{"formula": "Ba2V3O8(OH)", "sg": "P21/m", "xc": "r2SCAN+U", "energy of formation [eV/atom]": -2.7}
{"formula": "NaSbI4", "sg": "C2/m", "xc": "r2SCAN+rVV10", "energy of formation [eV/atom]": -0.7}